DFT results

We ran r²SCAN+rVV10 on SrHgNpBr6 (space group P312) and found that its band centre from the valence band top (filled shells, Br 4p) is -2.95 eV.
When Tl₂BiSbTe₄ (space group P2/m, #10) is calculated with r²SCAN+rVV10, the band centre from the valence band top (filled shells, Te 5p) is -2.53 eV.
When lanthanum manganese selenide (La₂Mn₂Se₅) (space group Ima2, #46) is calculated with r²SCAN+rVV10, the band centre from the valence band top (filled shells, Se 4p) is -3.15 eV.
When barium lead manganese bromide (BaPb₂MnBr₈) (space group P2/m, #10) is calculated with r²SCAN+U+rVV10, the band centre from the valence band top (filled shells, Mn 3d) is -3.34 eV, the electrons per atom (filled shells, Br 4p) is 5.6 and the band centre from the valence band top (filled shells, Br 4p) is -1.75 eV.
When sodium cadmium actinium bromide (NaCdAcBr₆) (space group P-31c, #163) is calculated with r²SCAN+rVV10, the band centre from the valence band top (filled shells, Br 4p) is -1.09 eV.
When cesium tin vanadium bromide (CsSnVBr₆) (space group P312, #149) is calculated with r²SCAN+U+rVV10, the band centre from the valence band top (filled shells, V 3d) is -1.14 eV, the electrons per atom (filled shells, Br 4p) is 5.4 and the band centre from the valence band top (filled shells, Br 4p) is -2.73 eV.
We ran r²SCAN+rVV10 on potassium manganese uranium selenide (K₃MnU₂Se₆) (space group C2/m, #12) and found that its band centre from the valence band top (filled shells, U 5f) is -0.66 eV, its electrons per atom (filled shells, Se 4p) is 4.8 and its band centre from the valence band top (filled shells, Se 4p) is -3.02 eV.
When SrGa2Te4 (space group I4/m) is calculated with r²SCAN+rVV10, the band centre from the valence band top (filled shells, Te 5p) is -1.92 eV.